Calculated properties

r2SCAN run on B substituting for Si at the coincidence interface of tetragonal MoSi₂(110) with N-terminated WC-type TaN(0001), one solute atom per 0.71 nm², matched at 4:9 surface cells, rotated by 0.1°, TaN strained by 2.8% and 2.5% (remark: not checked against measurements; an idealized interface, with no sites tried inside the TaN; the host has moments that may be an artifact; the fracture surfaces are metastable) finished: surface segregation energy of a substitutional solute from bulk MoSi₂ onto the MoSi₂ fracture surface (< 0 when bound) = -1.34 eV
r2SCAN run on substitutional As on an Si site at the coincidence interface between tetragonal MoSi₂(110) and TiN(001), one solute atom per 1.06 nm², matched at 6:12 surface cells, rotated by 1.7°, TiN strained by 2.7% and -3.8% (remark: not checked against measurements; an idealized interface, with no sites tried inside the TiN) finished: impurity segregation energy to the cleaved TiN face from substitutional solution in bulk MoSi₂ (negative favours segregation) = 0.30 eV
r2SCAN run on P-on-Mo substitution at the tetragonal-MoSi₂(110)/3C-SiC(111) coincidence interface, Si-terminated on the SiC side, one solute atom per 0.71 nm², matched at 4:9 surface cells, rotated by 0.1°, SiC strained by -2% and -2.3% (remark: not checked against measurements; an idealized interface, with no sites tried inside the SiC; includes a transfer of charge that parted faces wouldn't have) finished: impurity segregation energy to the cleaved SiC face from substitutional solution in bulk MoSi₂ (negative favours segregation) = -6.51 eV
r2SCAN run on substitutional As on an Si site at the coincidence interface between tetragonal MoSi₂(110) and O-terminated α-quartz SiO₂(0001), one solute atom per 1.59 nm², matched at 9:7 surface cells, rotated by 19°, SiO2 strained by 4.4% and 4% (remark: not checked against measurements; an idealized interface, with no sites tried inside the SiO2; the partner has distorted; the conductor would break within itself first; the fracture surfaces are metastable; the bare oxygen-rich face may have a lower form) finished: surface segregation energy of a substitutional solute from bulk MoSi₂ onto the MoSi₂ fracture surface (< 0 when bound) = -2.54 eV